| Crystal | Space group | System | Theory | Atomic p spin population ρ$_p$ (PAW sphere) [electrons] |
|---|---|---|---|---|
| sapphire (alumina) | - | Ca dopant on an Al site next to a Ge dopant on an Al site, charge +2, spin 1, about C1 symmetry, nucleus: O with 4 Al at 1.88 to 2.15 Å and 1 O at 2.13 Å, 7.14 Å from the atom with the most spin | HSE06 | 0.413 |
| hafnium silicate | I4$_1$/amd | Si on the Hf site next to Si on the Hf site, charge +3, spin 3/2, about C1 symmetry, nucleus: O with 1 Si at 1.71 Å and 1 Hf at 2.33 Å, 3.05 Å from the atom with the most spin | HSE06 | 0.705 |